Calculated properties

Formula & Space group & Method & Result \\
\hline
ZnCd$_{2}$TeO$_{6}$ & No. 146 & r²SCAN & electrons per atom (filled shells, Te 5p) 1.2; band centre from the valence band top (filled shells, Te 5p) -5.34 eV; electrons per atom (filled shells, O 2p) 5.2; band centre from the valence band top (filled shells, O 2p) -2.43 eV \\
Na$_{2}$Cs$_{2}$P$_{2}$Se$_{6}$ & No. 12 & r2SCAN+rVV10 & electrons per atom (filled shells, Cs 5p) 6.0; band centre from the valence band top (filled shells, Cs 5p) -8.00 eV; electrons per atom (filled shells, P 3p) 3.0; electrons per atom (filled shells, Se 4p) 4.7; band centre from the valence band top (filled shells, Se 4p) -1.87 eV \\
InPd$_{5}$Te & No. 123 & r²SCAN & electrons per atom (filled shells, Te 5s) 1.7; band centre from the Fermi level (filled shells, Te 5s) -13.11 eV; electrons per atom (filled shells, Te 5p) 4.1; band centre from the Fermi level (filled shells, Te 5p) -5.05 eV \\
Cr$_{3}$Mo$_{2}$B$_{4}$ & No. 14 & r²SCAN & electrons per atom (filled shells, Mo 4d) 5.1; band centre from the Fermi level (filled shells, Mo 4d) -3.78 eV; electrons per atom (filled shells, Cr 3d) 5.1; band centre from the Fermi level (filled shells, Cr 3d) -2.87 eV; electrons per atom (filled shells, B 2p) 2.5; band centre from the Fermi level (filled shells, B 2p) -4.71 eV \\
KNpO3 & Pnma & r2SCAN+U & electrons per atom (filled shells, O 2p) 4.6; band centre from the valence band top (filled shells, O 2p) -2.96 eV \\
YbAg3Al2 & Cmmm & r²SCAN & electrons per atom (filled shells, Yb 5d) 1.9; band centre from the Fermi level (filled shells, Yb 5d) -3.04 eV; electrons per atom (filled shells, Yb 4f) 13.7; band centre from the Fermi level (filled shells, Yb 4f) -0.24 eV; electrons per atom (filled shells, Ag 4d) 9.7; band centre from the Fermi level (filled shells, Ag 4d) -5.51 eV \\
GaFeRu$_{2}$ & No. 225 & r²SCAN & electrons per atom (filled shells, Ga 4p) 2.3; band centre from the Fermi level (filled shells, Ga 4p) -3.84 eV \\
TlIn2AlF6 & P-1 & r²SCAN & electrons per atom (filled shells, Tl 6s) 1.8; band centre from the valence band top (filled shells, Tl 6s) -3.99 eV; electrons per atom (filled shells, Tl 6p) 0.7; band centre from the valence band top (filled shells, Tl 6p) -2.64 eV; electrons per atom (filled shells, In 5s) 1.6; band centre from the valence band top (filled shells, In 5s) -1.68 eV \\
Co$_{2}$CuO$_{4}$ & No. 8 & r2SCAN+U & electrons per atom (filled shells, Cu 3d) 9.1; band centre from the valence band top (filled shells, Cu 3d) -4.31 eV; electrons per atom (filled shells, Co 3d) 7.1; band centre from the valence band top (filled shells, Co 3d) -2.42 eV; electrons per atom (filled shells, O 2p) 5.0; band centre from the valence band top (filled shells, O 2p) -3.82 eV \\
La2Mg3Ge6 & Cmcm & r²SCAN & electrons per atom (filled shells, Ge 4p) 3.1; band centre from the valence band top (filled shells, Ge 4p) -2.50 eV \\
Al$_{2}$O$_{3}$ & No. 14 & r²SCAN & electrons per atom (filled shells, Al 3p) 0.7; band centre from the valence band top (filled shells, Al 3p) -3.95 eV; electrons per atom (filled shells, O 2p) 5.2; band centre from the valence band top (filled shells, O 2p) -2.85 eV \\
Mn$_{8}$CrNb$_{3}$ & No. 8 & r²SCAN & electrons per atom (filled shells, Nb 4d) 4.4; band centre from the Fermi level (filled shells, Nb 4d) -1.98 eV; electrons per atom (filled shells, Cr 3d) 5.0; band centre from the Fermi level (filled shells, Cr 3d) -1.77 eV; electrons per atom (filled shells, Mn 3d) 5.7; band centre from the Fermi level (filled shells, Mn 3d) -2.82 eV \\
Zr$_{3}$HfSr$_{4}$O$_{12}$ & No. 2 & r²SCAN & electrons per atom (filled shells, Hf 5d) 1.8; band centre from the valence band top (filled shells, Hf 5d) -2.57 eV; electrons per atom (filled shells, Zr 4d) 1.8; band centre from the valence band top (filled shells, Zr 4d) -2.58 eV; electrons per atom (filled shells, O 2p) 5.1; band centre from the valence band top (filled shells, O 2p) -1.52 eV \\
AuNi$_{4}$La$_{2}$P$_{3}$ & No. 115 & r²SCAN & electrons per atom (filled shells, Au 5d) 9.6; band centre from the Fermi level (filled shells, Au 5d) -5.32 eV; electrons per atom (filled shells, P 3p) 3.8; band centre from the Fermi level (filled shells, P 3p) -4.13 eV \\
MgIrB & P-6m2 & r²SCAN & electrons per atom (filled shells, Ir 5d) 8.1; band centre from the Fermi level (filled shells, Ir 5d) -3.86 eV; electrons per atom (filled shells, B 2p) 2.7; band centre from the Fermi level (filled shells, B 2p) -4.72 eV \\
PtHgCl$_{5}$ & No. 15 & r2SCAN+rVV10 & electrons per atom (filled shells, Hg 5d) 10; band centre from the Fermi level (filled shells, Hg 5d) -6.85 eV; electrons per atom (filled shells, Pt 5d) 8.3; band centre from the Fermi level (filled shells, Pt 5d) -3.70 eV; electrons per atom (filled shells, Cl 3p) 5.4; band centre from the Fermi level (filled shells, Cl 3p) -3.53 eV \\
GaLa$_{2}$As & No. 63 & r2SCAN+rVV10 & electrons per atom (filled shells, La 5d) 1.9; electrons per atom (filled shells, La 4f) 0.1; band centre from the Fermi level (filled shells, La 4f) -1.54 eV; electrons per atom (filled shells, Ga 4s) 1.1; band centre from the Fermi level (filled shells, Ga 4s) -5.68 eV; electrons per atom (filled shells, Ga 4p) 2.2 \\
Al$_{5}$Zn$_{2}$Sc$_{4}$ & No. 10 & r²SCAN & electrons per atom (filled shells, Sc 3d) 2.0; band centre from the Fermi level (filled shells, Sc 3d) -1.61 eV; electrons per atom (filled shells, Zn 3d) 9.9; band centre from the Fermi level (filled shells, Zn 3d) -7.47 eV; electrons per atom (filled shells, Al 3p) 2.5; band centre from the Fermi level (filled shells, Al 3p) -2.69 eV \\
Al$_{3}$CuRh$_{2}$ & No. 65 & r²SCAN & electrons per atom (filled shells, Rh 4d) 8.5; band centre from the Fermi level (filled shells, Rh 4d) -3.33 eV; electrons per atom (filled shells, Cu 3d) 9.7; band centre from the Fermi level (filled shells, Cu 3d) -3.95 eV; electrons per atom (filled shells, Al 3p) 2.2; band centre from the Fermi level (filled shells, Al 3p) -4.54 eV \\
AuAgSe$_{2}$ & No. 14 & r²SCAN & electrons per atom (filled shells, Ag 4d) 9.8; band centre from the Fermi level (filled shells, Ag 4d) -3.99 eV; electrons per atom (filled shells, Au 5d) 9.3; band centre from the Fermi level (filled shells, Au 5d) -4.70 eV; electrons per atom (filled shells, Se 4p) 4.6; band centre from the Fermi level (filled shells, Se 4p) -3.43 eV \\
EuRh₂As₂ & I4/mmm, no. 139 & r²SCAN & electrons per atom (filled shells, Eu 5d) 1.7; electrons per atom (filled shells, Eu 4f) 6.8; band centre from the Fermi level (filled shells, Eu 4f) -0.59 eV; electrons per atom (filled shells, Rh 4d) 8.2; band centre from the Fermi level (filled shells, Rh 4d) -3.37 eV; electrons per atom (filled shells, As 4s) 1.5 \\
Zr$_{3}$GaN$_{2}$ & No. 194 & r²SCAN & electrons per atom (filled shells, Ga 4s) 1.2; band centre from the Fermi level (filled shells, Ga 4s) -5.97 eV; electrons per atom (filled shells, Ga 4p) 2.2; band centre from the Fermi level (filled shells, Ga 4p) -2.23 eV; electrons per atom (filled shells, Zr 4d) 2.7; band centre from the Fermi level (filled shells, Zr 4d) -3.04 eV \\
C26H32Cl4N4O2Pt & P-1 & r2SCAN+rVV10 & electrons per atom (filled shells, N 2p) 3.3; band centre from the valence band top (filled shells, N 2p) -5.11 eV; electrons per atom (filled shells, H 1s) 0.7; band centre from the valence band top (filled shells, H 1s) -4.84 eV; electrons per atom (filled shells, Pt 5d) 7.9; band centre from the valence band top (filled shells, Pt 5d) -4.27 eV \\
CePdGa₆ & P4/mmm, no. 123 & r²SCAN & electrons per atom (filled shells, Ga 4s) 1.0; band centre from the Fermi level (filled shells, Ga 4s) -6.90 eV; electrons per atom (filled shells, Ga 4p) 2.1; band centre from the Fermi level (filled shells, Ga 4p) -3.64 eV \\